Simulation summary

At the r²SCAN+rVV10 shifted to the HSE06 gap level, La2WTe6O18 (P3c1) shows an energy at which direct absorption first reaches 1 per micrometre of 4.03 eV, a theoretical optical absorption onset relative to Eg of 0.28 eV, an energy at which direct absorption first reaches 10 per micrometre of 4.48 eV, a direct contribution to the absorption coefficient at 589 nm of 0.00 per μm and a theoretical maximum power conversion efficiency of a 0.5 μm thick solar cell from direct absorption of 0.1 %.
At the r²SCAN+rVV10 shifted to the HSE06 gap level, triclinic C13H22B2N2Zn (P-1) shows an energy at which direct absorption first reaches 1 per micrometre of 5.12 eV, a theoretical optical absorption onset relative to Eg of 0.08 eV, an energy at which direct absorption first reaches 10 per micrometre of 5.25 eV, a direct contribution to the absorption coefficient at 589 nm of 0.00 per μm and a theoretical maximum power conversion efficiency of a 0.5 μm thick solar cell from direct absorption of 0.0 %.
At the r²SCAN+rVV10 shifted to the HSE06 gap level, triclinic C20H24N2O6 (P-1) shows an energy at which direct absorption first reaches 1 per micrometre of 3.65 eV, a theoretical optical absorption onset relative to Eg of 0.06 eV, an energy at which direct absorption first reaches 10 per micrometre of 3.70 eV, a direct contribution to the absorption coefficient at 589 nm of 0.00 per μm and a theoretical maximum power conversion efficiency of a 0.5 μm thick solar cell from direct absorption of 0.7 %.
According to r²SCAN shifted to the HSE06 gap, tetragonal KTlMg2F6 (P4/mmm) has an energy at which direct absorption first reaches 1 per micrometre of 5.83 eV, a theoretical optical absorption onset relative to Eg of 0.01 eV, an energy at which direct absorption first reaches 10 per micrometre of 5.85 eV, a direct contribution to the absorption coefficient at 589 nm of 0.00 per μm and a theoretical maximum power conversion efficiency of a 0.5 μm thick solar cell from direct absorption of 0.0 %.
According to r²SCAN+rVV10 shifted to the HSE06 gap, triclinic C7H11N3O2S (P-1) has an energy at which direct absorption first reaches 1 per micrometre of 3.39 eV, a theoretical optical absorption onset relative to Eg of 0.15 eV, an energy at which direct absorption first reaches 10 per micrometre of 3.45 eV, a direct contribution to the absorption coefficient at 589 nm of 0.00 per μm and a theoretical maximum power conversion efficiency of a 0.5 μm thick solar cell from direct absorption of 1.8 %.
At the r²SCAN shifted to the HSE06 gap level, orthorhombic Na3AuH4 (Pmn21) shows an energy at which direct absorption first reaches 1 per micrometre of 3.23 eV, a theoretical optical absorption onset relative to Eg of 0.48 eV, an energy at which direct absorption first reaches 10 per micrometre of 3.53 eV, a direct contribution to the absorption coefficient at 589 nm of 0.00 per μm and a theoretical maximum power conversion efficiency of a 0.5 μm thick solar cell from direct absorption of 3.6 %.
According to r²SCAN+rVV10 shifted to the HSE06 gap, trigonal TlPbPuBr6 (P-31c) has an energy at which direct absorption first reaches 1 per micrometre of 4.56 eV, a theoretical optical absorption onset relative to Eg of 1.40 eV, an energy at which direct absorption first reaches 10 per micrometre of 5.51 eV, a direct contribution to the absorption coefficient at 589 nm of 0.00 per μm and a theoretical maximum power conversion efficiency of a 0.5 μm thick solar cell from direct absorption of 0.2 %.
According to r²SCAN shifted to the HSE06 gap, triclinic Hf2ON2 (P1) has an energy at which direct absorption first reaches 1 per micrometre of 3.77 eV, a theoretical optical absorption onset relative to Eg of 0.59 eV, an energy at which direct absorption first reaches 10 per micrometre of 4.28 eV, a direct contribution to the absorption coefficient at 589 nm of 0.00 per μm and a theoretical maximum power conversion efficiency of a 0.5 μm thick solar cell from direct absorption of 0.7 %.